Calculated properties

Calculations on $\mathrm{Ge_{Al}}$ in Al1 Nb1 Pd2 (space group P4/mmm, No. 123) (sublattice concentration 1/8) with hybrid DFT (HSE06) (remark: doubtful: the average over energy may be far from the value at the Fermi level itself, and can even change the other way) yield a density of states within about 0.4 eV of the Fermi level of 0.500 states/eV per atom.
With vdW-DF3-opt2, we obtain for $\mathrm{Ta_{Zr}}$ in Pt1 Si1 Zr4 (space group P4/mcc, No. 124) (dopant: Ta, 12.5%) a density of states within about 0.4 eV of the Fermi level of 0.921 states/eV per atom.